TaNb3 in Fm-3m, (110) surface, 4.7 Å film / r2SCAN / density of states N(E) averaged over approximately EF ± 0.2 eV: 1.338 states/eV per atom
FeAl2F9 in P-3m1 / r2SCAN (remark: doubtful: it includes the strain energy of another functional's geometry) / formation energy per atom: -3.43 eV per atom